DFT results

We ran EAM (force field) on Ti4WCo3 (P4/mmm) and found that its bulk modulus K is 146 GPa.

When CuInSiSe4 (I-4) is calculated with MACE-MPA-0 (machine-learned potential), the bulk modulus K is 32 GPa.

When FeTeSe (Pmn21) is calculated with DFT-PBEsol, the bulk modulus K is 122 GPa.

When HfPtNiCu (Pmmm) is calculated with SevenNet-0 (machine-learned potential), the bulk modulus K is 165 GPa.